| crystal | symmetry | case | functional | remark | result |
|---|---|---|---|---|---|
| Ga7PAs2Sb4 | Imm2 | neutral Ga vacancy (site 6 of 7), 28-atom cell | r2SCAN meta-GGA | - | calculated largest spacing between adjacent energy levels near the Fermi level 0.457 eV; calculated gap between the highest occupied and lowest unoccupied levels 0.000 eV |
| Sr3ZrFe2O9 | P-3m1 | - | r2SCAN+rVV10 | - | mean density of states in a window of roughly ±0.4 eV centred on E<sub>F</sub> 0.083 states/eV per atom; spin polarization near the Fermi level 70.56 %; max. atomic spin moment m<sub>s</sub> 3.360 Bohr magnetons |
| Cd<sub>2</sub>SnSi<sub>2</sub>O<sub>8</sub> | C2/m, no. 12 | neutral native tin interstitial (Sn<sub>i</sub>), 26-atom host supercell, chemical potentials taken from the elemental phases | r2SCAN+rVV10 | doubtful: it includes the strain energy of another functional's geometry | E<sub>form</sub> 0.0 eV |
| Pu2Pt | Pnma | (001) surface, 9.2 Å film | HSE06 hybrid DFT | - | magnetic moment per atom 3.9 μB/atom |
| TaPd9Ga2 | P4/mmm | neutral Pd-on-Ta antisite, 48-atom cell | rev-vdW-DF2 | doubtful: the cells may differ in a second way, such as a distortion that only some of them made, so their differences needn't come from the stated change | mean density of states in a window of roughly ±0.4 eV centred on E<sub>F</sub> 0.641 states/eV per atom |
| ordered HfS<sub>0.75</sub>SeTe<sub>0.25</sub> | P3m1, no. 156 | zirconium substituting for hafnium (Zr<sub>Hf</sub>) (site 2 of 4), substitution level 1/12 | HSE06+D3(BJ) | - | mean density of states in a window of roughly ±0.4 eV centred on E<sub>F</sub> 0.149 states/eV per atom |
| Sc<sub>4</sub>InAl<sub>2</sub>N<sub>7</sub> | R-3m, no. 166 | - | MACE-MPA-0 (machine-learned potential) | - | elastic tensor component C<sub>44</sub> 106.7 GPa; Poisson's ratio (Voigt–Reuss–Hill average) 0.254 |
| stannite Ag<sub>2</sub>ZnSnS<sub>4</sub> | - | calcium substituting for silver (Ca<sub>Ag</sub>), substitution level 1/8 | r2SCAN meta-GGA | - | cell parameter a 5.533 angstrom; lattice constant c 12.29 angstrom; average distance from the dopant site to its 4 nearest neighbors 2.688 angstrom; change in average atomic volume 2.533 % |
| Mg<sub>3</sub>WO<sub>6</sub>(0 1 0) | P2<sub>1</sub>/c, no. 14 | t<sub>film</sub> = 10.6 Å | r2SCAN meta-GGA | - | γ<sub>surf</sub> 1.3 J m-2 |
| MgLa<sub>2</sub>Y | C2/m, no. 12 | - | MACE-MPA-0 (machine-learned potential) | without LO-TO splitting | highest phonon wavenumber at q = 0 (without LO–TO splitting) 197 1/cm |
| Ti2IrCo2PtAl2 | P-4m2 | - | HSE06 hybrid DFT | - | ΔH<sub>f</sub> -1.1 eV atom⁻¹ |
| CuGa<sub>2</sub>AsSe<sub>2</sub> | Cmc2<sub>1</sub>, no. 36 | - | DFT (PBEsol) | - | softest optical mode frequency at q = 0 (negative if unstable) 43.29 1/cm |
| Ca<sub>2</sub>Mg<sub>2</sub>CuP<sub>3</sub> | P6<sub>3</sub>/mmc, no. 194 | neutral phosphorus-on-copper antisite (P<sub>Cu</sub>), 48-site supercell | RS-DDH | - | calculated largest spacing between adjacent energy levels near the Fermi level 0.730 eV; calculated gap between the highest occupied and lowest unoccupied levels 0.730 eV |
| UPS | P4/nmm | (100) surface, 3.7 Å film | PBEsol+D4 | - | mean density of states in a window of roughly ±0.2 eV centred on E<sub>F</sub> 1.497 states/eV per atom; spin polarization near the Fermi level 94.62 %; max. atomic spin moment m<sub>s</sub> 2.013 Bohr magnetons |
| Hf2RuZn | P4/mmm | - | HSEsol | - | calculated energy band gap 0.0 eV |
| ordered CsLiSe<sub>0.5</sub>S<sub>0.5</sub> | P-1, no. 2 | - | DFT (PBEsol) | doubtful: it relaxed to a cell whose proportions differ from the given one's by over 8% | ΔH<sub>f</sub> -1.0 eV atom⁻¹ |
| ordered Mg<sub>0.25</sub>Cd<sub>0.25</sub>Zn<sub>0.5</sub>O | Cmmm, no. 65 | - | AM05 | - | calculated largest spacing between adjacent energy levels near the Fermi level 1.001 eV; calculated gap between the highest occupied and lowest unoccupied levels 1.001 eV |
| MoRuNi(0 1 0) | P2<sub>1</sub>/m, no. 11 | t<sub>film</sub> = 10.6 Å | BEEF-vdW | - | mean density of states in a window of roughly ±0.2 eV centred on E<sub>F</sub> 1.082 states/eV per atom |
| Tl2HgSiTe4 | I-42m | neutral H interstitial, 32-atom cell | DFT-LDA | doubtful: the moment doesn't fit the electron count, so bands are partly filled on this k-mesh | total magnetization of the cell 0.537 Bohr magnetons; max. atomic spin moment m<sub>s</sub> 0.175 Bohr magnetons |
| CaAl<sub>2</sub>Si<sub>2</sub> | P6<sub>3</sub>/mmc, no. 194 | lead substituting for silicon (Pb<sub>Si</sub>), substitution level 1/12 | r2SCAN meta-GGA | - | mean density of states in a window of roughly ±0.4 eV centred on E<sub>F</sub> 0.156 states/eV per atom |
| ordered In<sub>0.1</sub>Ga<sub>0.1</sub>Al<sub>0.8</sub>P<sub>0.8</sub>Sb<sub>0.2</sub> | C2, no. 5 | - | PET-OMAD-S+D3(BJ) (machine-learned potential) | - | ΔH<sub>f</sub> -0.4 eV atom⁻¹ |
| Sc2ZrIr9 | P4/mmm | neutral N interstitial, 24-atom cell, from the pure elements | r2SCAN+SOC | - | E<sub>form</sub> 1.2 eV |
| Co<sub>2</sub>ZnSn<sub>4</sub>(10-11) | R-3m, no. 166 | t<sub>film</sub> = 7.2 Å | optPBE-vdW | - | workfunction 4.5 eV |
| LaInAl | P-6m2, no. 187 | - | DFT (PBEsol) | without LO-TO splitting | highest phonon wavenumber at q = 0 (without LO–TO splitting) 272 1/cm |